* Li2TiMoO6 (space group R3), Zn substituting for Li (6-fold site), 12.5% Zn: PW91 calculated widest gap near the Fermi level 2.431 eV, calculated gap between filled and empty levels 0.000 eV
* zinc metagermanate ilmenite: HSE06@PBE calculated widest gap near the Fermi level 3.871 eV, calculated gap between filled and empty levels 3.871 eV
* zinc blende gallium phosphide (space group No. 216): WC calculated widest gap near the Fermi level 1.567 eV, calculated gap between filled and empty levels 1.567 eV; vs experiment: band gap = 2.26 eV (approximate)
* Ge3Si3N8 (space group C2), Sb substituting for Ge (site 1 of 2), 1 in 6: PBEsol calculated widest gap near the Fermi level 1.251 eV, calculated gap between filled and empty levels 0.000 eV
* Mg2ZnCl6 (magnesium zinc chloride), Se dopant on a Cl site (next to 1 Mg and 2 Zn) in a sheet, site fraction 1/18: HSE06@PBE calculated widest gap near the Fermi level 3.461 eV, calculated gap between filled and empty levels 1.656 eV, net spin moment of the cell 1 μB, largest spin moment on one atom 0.333 μB
* Bi1 Sb1 Te3, Si dopant on a Bi site in a sheet, dopant: Si, 25%: HSE06 calculated widest gap near the Fermi level 0.609 eV, calculated gap between filled and empty levels 0.000 eV
* beta-gallium oxide, F dopant on an O site (site 3 of 3), site fraction 1/18: PBEsol calculated widest gap near the Fermi level 1.913 eV, calculated gap between filled and empty levels 0.000 eV; vs experiment: undoped Ga2O3 (β, C2/m): band gap = 4.7 eV (approximate)
* GeSi5N8 (space group Pm): PBE0@PBE calculated widest gap near the Fermi level 6.376 eV, calculated gap between filled and empty levels 6.376 eV
* NaLaZr2O6 (sodium lanthanum zirconium oxide) (space group No. 44): PBE0 calculated widest gap near the Fermi level 6.026 eV, calculated gap between filled and empty levels 6.026 eV
* HfZrTi2S8 (hafnium zirconium titanium sulfide) (space group No. 6): HSE06 calculated widest gap near the Fermi level 1.335 eV, calculated gap between filled and empty levels 1.335 eV
* In3Ga2AlP6 (indium gallium aluminum phosphide) (space group No. 156), neutral P on the In site (site 2 of 3), cell size N_atoms = 36: PBE0 (remark: doubtful) calculated widest gap near the Fermi level 1.075 eV, calculated gap between filled and empty levels 1.075 eV
* As2 O1 Sr4 (space group No. 139), Ge dopant on an As site, site fraction 1/10: r2SCAN calculated widest gap near the Fermi level 0.674 eV, calculated gap between filled and empty levels 0.325 eV